r2SCAN+rVV10 shifted to the HSE06 gap run on Ga2 Sn1 Te1 (space group No. 122) finished: static index of refraction (electronic only) = 3.82, high-frequency dielectric constant = 14.6, optical constant n at 589 nm = 4.39, long-wavelength refractive-index anisotropy = 0.071, birefringence at 589 nm = 0.252, photon energy at which the direct absorption coefficient reaches 1 μm⁻¹ = 0.81 eV
r2SCAN+rVV10 run on Bi1 Te1 Zr3 (space group No. 11) finished: average Bader charge of Zr = 0.86 e, average Bader charge of Bi = -1.34 e, average Bader charge of Te = -1.23 e
DFT-r2SCAN run on Fe1 La1 Ni1 P2 (space group No. 119) finished: bulk modulus B0 = 107 GPa
DFT-r2SCAN run on Al1 Mn3 Pd4 (space group No. 139) finished: average volume per atom = 15 Å³ per atom